DFT results

When the reaction [S]* + HfCpCl3 → Cl* + [S]Hf(C5H5)Cl2* (HfCpCl3 = trichloro(cyclopentadienyl)hafnium) at a full inhibitor layer of butanethiol (bound by BuSH → C4H9* + S* + ½ H2; 2.7 per nm²) on bare W(110) (1.48 nm² cell) is calculated with r2SCAN+rVV10 (remark: an unconfirmed saddle), the Bader charge of the reacting W atom at the transition state is 0.26 e, the Bader charge of the reacting S atom at the transition state is -1.03 e, the Bader charge of the reacting Hf atom at the transition state is 2.29 e and the Bader charge of the reacting Cl atom at the transition state is -0.67 e.